{"formula": "silicon", "case": "O interstitial complexed with a substitutional S impurity, charge 0, Cs symmetry, local vibrational mode: the 2nd highest of 2, mostly of atoms other than the defect's O and S", "xc": "RPBE at r²SCAN's lattice", "harmonic wavenumber (64-site cell, one k-point) [cm-1]": 518}
{"formula": "hydroxylated (101) face of α-cristobalite SiO2 with 4.9 OH nm⁻² present as single silanols", "case": "band of the scissor of SiH2 bonded to I and O (one mode per cell) at the reacting site before the step O-SiH2I* + H2O → O-SiH2(OH)* + HI (earlier: SiH2I2 binds at O-H and loses I as HI), lateral cell size 1.6 nm²", "xc": "rev-vdW-DF2", "remark": "such values missed their lab check in r2SCAN+rVV10", "harmonic wavenumber [cm-1]": 931}